First-principles data

Au₂Y₃Si₃ (#63); r2SCAN meta-GGA; shear modulus G: 59.2 GPa; Young's modulus: 149 GPa; Poisson's coefficient ν: 0.26; calculated density: 7.66 g/cm3; bulk modulus: 103 GPa; elastic anisotropy index Aᵁ: 0.14
CaMgAg2Ga2 (P-3m1); r2SCAN meta-GGA; shear modulus G: 30.8 GPa; Young's modulus: 78.9 GPa; Poisson's coefficient ν: 0.28; calculated density: 5.66 g/cm3; bulk modulus: 56.6 GPa; elastic anisotropy index Aᵁ: 0.85
CuPt₃Rh₂ (#123); r2SCAN meta-GGA; shear modulus G: 99.3 GPa; Young's modulus: 262 GPa; Poisson's coefficient ν: 0.32; calculated density: 16.6 g/cm3; bulk modulus: 244 GPa; elastic anisotropy index Aᵁ: 0.35
Cr₂AgSe₄ (#227); r2SCAN meta-GGA; shear modulus G: 15.7 GPa; Young's modulus: 43.8 GPa; Poisson's coefficient ν: 0.40; calculated density: 5.77 g/cm3; bulk modulus: 71.8 GPa; elastic anisotropy index Aᵁ: 0.27
Al₇ZnCa₂ (#115); r2SCAN meta-GGA; shear modulus G: 33.8 GPa; Young's modulus: 85.9 GPa; Poisson's coefficient ν: 0.27; calculated density: 2.70 g/cm3; bulk modulus: 61.4 GPa; elastic anisotropy index Aᵁ: 0.50
BaB₂S₃O₁₃ (#62); r2SCAN meta-GGA; shear modulus G: 24.6 GPa; Young's modulus: 60.0 GPa; Poisson's coefficient ν: 0.22; calculated density: 3.20 g/cm3; bulk modulus: 33.6 GPa; elastic anisotropy index Aᵁ: 2.1
CoNiMgF₆ (#163); r2SCAN+U; shear modulus G: 49.7 GPa; Young's modulus: 130 GPa; Poisson's coefficient ν: 0.31; calculated density: 4.30 g/cm3; bulk modulus: 109 GPa; elastic anisotropy index Aᵁ: 0.46
Ni5AlAs2 (Immm); r2SCAN meta-GGA; shear modulus G: 69.2 GPa; Young's modulus: 183 GPa; Poisson's coefficient ν: 0.32; calculated density: 7.76 g/cm3; bulk modulus: 170 GPa; elastic anisotropy index Aᵁ: 0.27
Ag₂SrSiSe₂S₂ (#5); r2SCAN meta-GGA; shear modulus G: 16.7 GPa; Young's modulus: 44.5 GPa; Poisson's coefficient ν: 0.33; calculated density: 4.87 g/cm3; bulk modulus: 41.7 GPa; elastic anisotropy index Aᵁ: 0.73
Cu₆La₁₂O₂₅ (#5); r2SCAN meta-GGA; shear modulus G: 65.7 GPa; Young's modulus: 171 GPa; Poisson's coefficient ν: 0.30; calculated density: 7.10 g/cm3; bulk modulus: 145 GPa; elastic anisotropy index Aᵁ: 0.36
GaZn₂Au₂Sc (#164); r2SCAN meta-GGA; shear modulus G: 13.6 GPa; Young's modulus: 39.1 GPa; Poisson's coefficient ν: 0.44; calculated density: 10.5 g/cm3; bulk modulus: 103 GPa; elastic anisotropy index Aᵁ: 28
MnMg₄Se₅ (#8); r2SCAN+rVV10; shear modulus G: 16.5 GPa; Young's modulus: 44.8 GPa; Poisson's coefficient ν: 0.36; calculated density: 3.52 g/cm3; bulk modulus: 51.7 GPa; elastic anisotropy index Aᵁ: 1.2
AlC3NH8Cl2 (P-1); r2SCAN+rVV10; shear modulus G: 5.8 GPa; Young's modulus: 14.9 GPa; Poisson's coefficient ν: 0.28; calculated density: 1.56 g/cm3; bulk modulus: 11.1 GPa; elastic anisotropy index Aᵁ: 0.70
Ga₂InCo (#63); r2SCAN meta-GGA; shear modulus G: 45.6 GPa; Young's modulus: 119 GPa; Poisson's coefficient ν: 0.30; calculated density: 8.14 g/cm3; bulk modulus: 101 GPa; elastic anisotropy index Aᵁ: 2.5
GaTiHfC (#164); r2SCAN meta-GGA; shear modulus G: 112 GPa; Young's modulus: 269 GPa; Poisson's coefficient ν: 0.20; calculated density: 8.55 g/cm3; bulk modulus: 148 GPa; elastic anisotropy index Aᵁ: 0.05
RhFeZr₂ (#123); r2SCAN meta-GGA; shear modulus G: 49.5 GPa; Young's modulus: 134 GPa; Poisson's coefficient ν: 0.35; calculated density: 8.32 g/cm3; bulk modulus: 150 GPa; elastic anisotropy index Aᵁ: 0.11
BiGa₄As₃ (#38); r2SCAN+rVV10; shear modulus G: 39.0 GPa; Young's modulus: 97.3 GPa; Poisson's coefficient ν: 0.25; calculated density: 6.01 g/cm3; bulk modulus: 63.8 GPa; elastic anisotropy index Aᵁ: 0.43
Ni₄Sr₃Li₃N₄ (#71); r2SCAN meta-GGA; shear modulus G: 37.2 GPa; Young's modulus: 95.9 GPa; Poisson's coefficient ν: 0.29; calculated density: 4.08 g/cm3; bulk modulus: 64.1 GPa; elastic anisotropy index Aᵁ: 3.9
TaU₃Cs₂O₁₂ (#12); r2SCAN+U; shear modulus G: 49.9 GPa; Young's modulus: 125 GPa; Poisson's coefficient ν: 0.25; calculated density: 6.74 g/cm3; bulk modulus: 83.6 GPa; elastic anisotropy index Aᵁ: 0.19
BaLaAgTe3 (Cmcm); r2SCAN+rVV10; shear modulus G: 14.7 GPa; Young's modulus: 39.0 GPa; Poisson's coefficient ν: 0.32; calculated density: 6.22 g/cm3; bulk modulus: 36.6 GPa; elastic anisotropy index Aᵁ: 4.1
Nb₅Si₂As (#140); r2SCAN meta-GGA; shear modulus G: 121 GPa; Young's modulus: 303 GPa; Poisson's coefficient ν: 0.25; calculated density: 7.62 g/cm3; bulk modulus: 201 GPa; elastic anisotropy index Aᵁ: 0.04
Al₃Nb₂ (#43); r2SCAN meta-GGA; shear modulus G: 86.9 GPa; Young's modulus: 218 GPa; Poisson's coefficient ν: 0.26; calculated density: 5.45 g/cm3; bulk modulus: 149 GPa; elastic anisotropy index Aᵁ: 0.09
In₅ScCa₄ (#123); r2SCAN meta-GGA; shear modulus G: 23.9 GPa; Young's modulus: 60.4 GPa; Poisson's coefficient ν: 0.26; calculated density: 4.80 g/cm3; bulk modulus: 42.6 GPa; elastic anisotropy index Aᵁ: 3.1
In₂Ca₃P₄ (#58); r2SCAN meta-GGA; shear modulus G: 36.6 GPa; Young's modulus: 89.8 GPa; Poisson's coefficient ν: 0.23; calculated density: 3.64 g/cm3; bulk modulus: 53.0 GPa; elastic anisotropy index Aᵁ: 0.39